* MgVI4 (R-3m): rVV10 E_f -1.10 eV atom⁻¹
* Ru2CuAl3 (Cmmm), at 7.5 GPa: HSE06 hybrid DFT lowest optical-branch frequency at the BZ center (negative for an imaginary mode) 158.1 1/cm
* Sr5MgS6 (C2/m): GW (G₀W₀@r²SCAN) calculated VBM–CBM gap 4.29 eV
* Nb5Pd (Cmmm), -2% biaxial strain in the (010) plane: HSE06 hybrid DFT V/N 16.9 Å3/atom
* Pt5IrGe2Si (Amm2): SevenNet-0 (machine-learned potential) (remark: doubtful: it relaxed to a cell whose proportions differ from the given one's by over 8%) lowest optical-branch frequency at the BZ center (negative for an imaginary mode) 44.61 1/cm
* Na2Ga2O2SSe (Pm), -1% biaxial strain in the (001) plane: MACE-MPA-0 (machine-learned potential) strain energy E_s 1.088 meV atom⁻¹, mean in-plane stress (negative in compression) -0.889 GPa
* V2GeN (P6_3/mmc): rev-vdW-DF2 V/N 11.6 Å3/atom
* lithium thiogallate (P-4m2): DFT (PBEsol) E_f -1.03 eV atom⁻¹
* ordered InSb0.5As0.5 (P3m1): GAM V/N 34.8 Å3/atom
* Rh2ZnGe (P4/mmm): HSE06 hybrid DFT Debye temperature from elastic constants 309.8 K
* ordered Al0.5Sc0.5N (C2/m), -3% biaxial strain in the (100) plane: DFT (PBEsol) (remark: doubtful) direction-averaged optical dielectric constant 8.427, polarization-averaged long-wavelength refractive index 2.903
* MoGe (P2_13): r²SCAN-L near-Fermi-level density of states (DOS, window half-width ≈ 0.2 eV) 0.756 states/eV per atom
* BaPtGe3 (I4mm): LAK calculated VBM–CBM gap 0.00 eV
* brownmillerite Sr2In2O5, -1.6% uniaxial strain along [100]: DFT-LDA calculated E_g^dir 0.981 eV
* Ga3BP4 (R3m), -1% uniaxial strain along [0001]: DFT (PBEsol) (remark: doubtful) ε(0) 12.1
* ordered Ba0.5Sr0.5 (Cmmm): DFT-LDA near-Fermi-level density of states (DOS, window half-width ≈ 0.2 eV) 1.110 states/eV per atom, Fermi-surface average of v_F 3.379 10⁵ m/s